First-principles data

| formula | system | functional | remark | result |
|---|---|---|---|---|
| a-HfO$_2$ with 6.7 F/nm² | (cyclopentadienyl)tris(dimethylamido)hafnium adsorbed, 1.19 nm² cell | r2SCAN+rVV10 | one patch of a glass that a learned potential made; the slab has a lower form | μ$_{cell}$(after adsorption) − μ$_{cell}$(before adsorption), positive for the positive end outward 0.86 e Å; zero-point energy (ZPE) contribution to the adsorption energy 0.20 eV; entropy change on adsorption (harmonic approximation, 250 °C, 1 bar) -292 J/(mol K) |
| a-Si$_3$N$_4$ with 4.3 F/nm² and 4.3 NH/nm² | tetrakis(ethylmethylamido)hafnium adsorbed, 1.16 nm² cell | r2SCAN+rVV10 | crowded by its periodic images; one patch of a glass that a learned potential made; the slab has a lower form | μ$_{cell}$(after adsorption) − μ$_{cell}$(before adsorption), positive for the positive end outward 0.51 e Å; zero-point energy (ZPE) contribution to the adsorption energy 0.14 eV; entropy change on adsorption (harmonic approximation, 250 °C, 1 bar) -262 J/(mol K) |
| rutile SnO$_2$(110), hydroxylated (terminal OH: 4.7 nm⁻², bridging OH: 4.7 nm⁻²) | MoF6 adsorbed, 1.29 nm² cell | r2SCAN+rVV10 | includes a surface proton's move; sensitive to the slab's thickness | μ$_{cell}$(after adsorption) − μ$_{cell}$(before adsorption), positive for the positive end outward -0.96 e Å; zero-point energy (ZPE) contribution to the adsorption energy 0.01 eV; entropy change on adsorption (harmonic approximation, 250 °C, 1 bar) -182 J/(mol K) |
| clean TiN(100) | Mo(CO)6 adsorbed, 1.16 nm² cell | r2SCAN+rVV10 | - | μ$_{cell}$(after adsorption) − μ$_{cell}$(before adsorption), positive for the positive end outward -0.69 e Å; change in work function upon adsorption 1.03 eV; zero-point energy (ZPE) contribution to the adsorption energy -0.01 eV; entropy change on adsorption (harmonic approximation, 250 °C, 1 bar) -222 J/(mol K) |
| H–Si(110) (every top-layer Si singly H-terminated) | tricarbonyl(2,3-dimethylbutadiene)ruthenium adsorbed, 1.25 nm² cell | r2SCAN+rVV10 | - | μ$_{cell}$(after adsorption) − μ$_{cell}$(before adsorption), positive for the positive end outward 0.01 e Å; zero-point energy (ZPE) contribution to the adsorption energy 0.01 eV; entropy change on adsorption (harmonic approximation, 250 °C, 1 bar) -187 J/(mol K) |
| clean platinum (111) surface | H2O adsorbed on a full inhibitor layer of 3-hexyne (bound by hexyne → C6H9* + ½ H2; 3.0 per nm²), 1.67 nm² cell | r2SCAN+rVV10 | - | μ$_{cell}$(after adsorption) − μ$_{cell}$(before adsorption), positive for the positive end outward -0.14 e Å; change in work function upon adsorption 0.15 eV; zero-point energy (ZPE) contribution to the adsorption energy 0.04 eV; entropy change on adsorption (harmonic approximation, 250 °C, 1 bar) -100 J/(mol K) |
| bare Cu(111) | H2O adsorbed on a full inhibitor layer of CF3COOH (bound by CF3COOH → C2O2F3* + ½ H2; 6.1 per nm²), 1.48 nm² cell | r2SCAN+rVV10 | includes a rearrangement of the surface | μ$_{cell}$(after adsorption) − μ$_{cell}$(before adsorption), positive for the positive end outward 0.13 e Å; change in work function upon adsorption -0.16 eV; zero-point energy (ZPE) contribution to the adsorption energy 0.11 eV; entropy change on adsorption (harmonic approximation, 250 °C, 1 bar) -159 J/(mol K) |
| clean ruthenium (0001) surface | bis(N,N'-diisopropylacetamidinato)cobalt adsorbed, 1.57 nm² cell | r2SCAN+rVV10 | the adsorbed molecule has a nearly broken bond | μ$_{cell}$(after adsorption) − μ$_{cell}$(before adsorption), positive for the positive end outward 1.68 e Å; change in work function upon adsorption -1.97 eV; zero-point energy (ZPE) contribution to the adsorption energy -0.11 eV; entropy change on adsorption (harmonic approximation, 250 °C, 1 bar) -350 J/(mol K) |